r2SCAN gives the Sb_As^0 defect (site 1 of 2) in Ga7PAs2Sb4 in Imm2 (28-atom supercell) an average outward displacement of the defect's nearest neighbors of 0.122 Å and a maximum displacement of a host atom from its unrelaxed position of 0.137 Å.
HSE06 gives the Mg_Ag defect (next to 10 Ag and 2 Pd) in Pd2Ag7 in P-31m (1/21 substitution) (remark: doubtful) a DOS within ~0.4 eV of EF of 0.307 states/eV per atom.